Formula & Case & Theory & Remark & E$_{B}$(C 1s) (adsorbate-free surface E$_{vac}$ = 0, calibrated to one experimental line) [eV] \\
\hline
dehydrated amorphous SiO$_{2}$ surface exposing strained silicon atoms and bearing 1.4 free OH groups per square nanometer & C atom (in C2H5O; bonded to 2 H, O and C) of reacted Si(OEt)4 (split into C6H15O3Si (on O) and C2H5O (on Si)), surface coverage 0.69 nm⁻² & HSE06 ΔSCF on r2SCAN+rVV10 geometries & its lab check passed, but had no case like this; one small patch, and a learned potential made the glass; the surface is metastable, as it has a lower form; other products may be lower & 292.27 \\